First-principles data

When S on O's site next to Zn on Ga's site in beta-Ga2O3 [C2/m] (charge +1, on the O site with 3 Ga at 1.84 to 1.94 Å and the Ga site with 6 O at 1.94 to 2.07 Å, atom: O with 1 S at 1.71 Å and 2 Ga at 1.96 to 2.18 Å, 1.7 Å from the defect) is calculated with r2SCAN ΔSCF (remark: such values missed their lab check), the core-level O 1s binding-energy shift (relative to the same site in the perfect crystal) is 2.06 eV, the core-level O 1s binding-energy shift (relative to the mean over O's sites in the perfect crystal) is 1.84 eV, the initial-state part of the O 1s shift (relative to the same site in the perfect crystal) is 2.41 eV and the final-state (screening) part of the O 1s shift (relative to the same site in the perfect crystal) is -0.35 eV.